Calculated properties

We ran optB88-vdW on Hg₂AsBr in P3m1 and found that its C13 is 12.10 GPa, its C33 is 37.73 GPa, its C44 is 0.68 GPa and its Poisson's ratio (Voigt–Reuss–Hill average) is 0.435.

When InScZnO₄ in R3m is calculated with DFT (PBEsol), the C13 is 95.61 GPa, the C33 is 227.0 GPa, the C44 is 51.46 GPa, the Poisson's ratio (Voigt–Reuss–Hill average) is 0.347, the speed of sound (longitudinal, polycrystalline) is 6.457 km s⁻¹ and the polycrystalline transverse sound velocity is 3.127 km s⁻¹.

We ran DFT (PBEsol) on NaLiTa₂O₆ in R32 and found that its C13 is 96.18 GPa, its C33 is 272.4 GPa, its C44 is 71.20 GPa, its Poisson's ratio (Voigt–Reuss–Hill average) is 0.260, its speed of sound (longitudinal, polycrystalline) is 6.018 km s⁻¹ and its polycrystalline transverse sound velocity is 3.429 km s⁻¹.

When TaNbC₂ in P4/mmm is calculated with DFT (PBEsol), the C13 is 151.1 GPa, the C33 is 704.5 GPa, the C44 is 170.7 GPa, the Poisson's ratio (Voigt–Reuss–Hill average) is 0.241, the speed of sound (longitudinal, polycrystalline) is 7.375 km s⁻¹ and the polycrystalline transverse sound velocity is 4.310 km s⁻¹.

We ran DFT (PBEsol) on In2Te5 in I4/m and found that its C13 is 8.41 GPa, its C33 is 53.81 GPa, its C44 is 12.15 GPa, its Poisson's ratio (Voigt–Reuss–Hill average) is 0.193, its speed of sound (longitudinal, polycrystalline) is 2.544 km s⁻¹ and its polycrystalline transverse sound velocity is 1.569 km s⁻¹.

We ran DFT (PBE) on Mg₂TiSiO₆ in R3 and found that its C13 is 77.97 GPa, its C33 is 282.0 GPa, its C44 is 79.85 GPa, its Poisson's ratio (Voigt–Reuss–Hill average) is 0.268, its speed of sound (longitudinal, polycrystalline) is 8.942 km s⁻¹ and its polycrystalline transverse sound velocity is 5.032 km s⁻¹.

We ran DFT (PBEsol) on WP in P6̄m2 and found that its C13 is 187.1 GPa, its C33 is 549.2 GPa, its C44 is 190.7 GPa, its Poisson's ratio (Voigt–Reuss–Hill average) is 0.254, its speed of sound (longitudinal, polycrystalline) is 6.085 km s⁻¹ and its polycrystalline transverse sound velocity is 3.493 km s⁻¹.

We ran DFT (PBEsol) on Ga₂AlN₃ in I4̄m2 and found that its C13 is 151.0 GPa, its C33 is 272.0 GPa, its C44 is 158.4 GPa, its Poisson's ratio (Voigt–Reuss–Hill average) is 0.261, its empirically estimated Vickers hardness is 16.52 GPa and its speed of sound (longitudinal, polycrystalline) is 8.060 km s⁻¹.

We ran PBE+D3(BJ) on Cd2Cl3Br in P3m1 and found that its C13 is 9.63 GPa, its C33 is 19.68 GPa and its C44 is 5.33 GPa.

We ran DFT (LDA) on YSiGeNbS₈ in I4̄m2 and found that its C13 is 59.57 GPa, its C33 is 220.4 GPa, its C44 is 35.84 GPa, its Poisson's ratio (Voigt–Reuss–Hill average) is 0.323, its speed of sound (longitudinal, polycrystalline) is 6.189 km s⁻¹ and its polycrystalline transverse sound velocity is 3.167 km s⁻¹.

When ScBiAl₂O₆ in R3 is calculated with DFT (PBE), the C13 is 68.65 GPa, the C33 is 228.0 GPa, the C44 is 80.27 GPa, the Poisson's ratio (Voigt–Reuss–Hill average) is 0.258, the speed of sound (longitudinal, polycrystalline) is 6.597 km s⁻¹ and the polycrystalline transverse sound velocity is 3.769 km s⁻¹.

We ran DFT (PBEsol) on BeZn₃S₄ in P3m1 and found that its C13 is 47.78 GPa, its C33 is 169.7 GPa, its C44 is 32.16 GPa, its Poisson's ratio (Voigt–Reuss–Hill average) is 0.301, its speed of sound (longitudinal, polycrystalline) is 5.863 km s⁻¹ and its polycrystalline transverse sound velocity is 3.129 km s⁻¹.

We ran DFT (r2SCAN) on TiMoC2 in P4/mmm (on the lattice of TiZrC2) and found that its C13 is 77.38 GPa, its C33 is 336.8 GPa, its C44 is 160.0 GPa, its Poisson's ratio (Voigt–Reuss–Hill average) is 0.164, its speed of sound (longitudinal, polycrystalline) is 7.646 km s⁻¹ and its polycrystalline transverse sound velocity is 4.849 km s⁻¹.

When Zn₃SeTe₂ in P3m1 is calculated with DFT (r2SCAN), the C13 is 30.35 GPa, the C33 is 102.1 GPa, the C44 is 23.06 GPa, the Poisson's ratio (Voigt–Reuss–Hill average) is 0.289, the speed of sound (longitudinal, polycrystalline) is 4.012 km s⁻¹ and the polycrystalline transverse sound velocity is 2.184 km s⁻¹.

We ran DFT (PBEsol) on NbMo₂ in P3̄m1 and found that its C13 is 194.2 GPa, its C33 is 346.6 GPa, its C44 is 124.4 GPa, its Poisson's ratio (Voigt–Reuss–Hill average) is 0.318, its speed of sound (longitudinal, polycrystalline) is 6.238 km s⁻¹ and its polycrystalline transverse sound velocity is 3.223 km s⁻¹.

When Y3ScIn4Ga4N12 in P3m1 is calculated with DFT (PBEsol), the C13 is 97.59 GPa, the C33 is 352.9 GPa, the C44 is 77.30 GPa, the Poisson's ratio (Voigt–Reuss–Hill average) is 0.343, the speed of sound (longitudinal, polycrystalline) is 6.163 km s⁻¹ and the polycrystalline transverse sound velocity is 3.010 km s⁻¹.

We ran DFT (LDA) on Al₃P₂As in P3m1 and found that its C13 is 45.30 GPa, its C33 is 163.0 GPa and its C44 is 39.45 GPa.

We ran DFT (PBE) on Ge₅Sn₇ in P3m1 and found that its C13 is 18.63 GPa, its C33 is 99.27 GPa and its C44 is 21.34 GPa.

When Mg₃S₂Te in P3m1 is calculated with DFT (r2SCAN), the C13 is 31.28 GPa, the C33 is 88.67 GPa, the C44 is 14.39 GPa, the Poisson's ratio (Voigt–Reuss–Hill average) is 0.338, the speed of sound (longitudinal, polycrystalline) is 5.112 km s⁻¹ and the polycrystalline transverse sound velocity is 2.532 km s⁻¹.

We ran DFT (PBEsol) on Co₃Ge₂ in P6̄m2 and found that its C13 is 103.2 GPa, its C33 is 367.4 GPa, its C44 is 64.71 GPa, its largest local spin magnetic moment μ_spin is 0.786 μB, its Poisson's ratio (Voigt–Reuss–Hill average) is 0.327 and its speed of sound (longitudinal, polycrystalline) is 5.800 km s⁻¹.

We ran DFT (PBEsol) on LiCaP in P6̄2m and found that its C13 is 28.76 GPa, its C33 is 127.2 GPa, its C44 is 51.68 GPa, its Poisson's ratio (Voigt–Reuss–Hill average) is 0.179, its speed of sound (longitudinal, polycrystalline) is 6.969 km s⁻¹ and its polycrystalline transverse sound velocity is 4.358 km s⁻¹.

We ran DFT (PBEsol) on MgCdZn₂O₄ in P3m1 and found that its C13 is 98.73 GPa, its C33 is 197.4 GPa and its C44 is 24.84 GPa.

When Sc₂InGaO₆ in P3̄m1 is calculated with DFT (PBE), the C13 is 75.56 GPa, the C33 is 245.9 GPa, the C44 is 61.17 GPa, the Poisson's ratio (Voigt–Reuss–Hill average) is 0.377, the speed of sound (longitudinal, polycrystalline) is 6.533 km s⁻¹ and the polycrystalline transverse sound velocity is 2.900 km s⁻¹.

We ran rVV10 on InGaSSe in P6̄m2 and found that its C13 is 12.91 GPa, its C33 is 40.86 GPa, its C44 is 8.27 GPa and its Poisson's ratio (Voigt–Reuss–Hill average) is 0.280.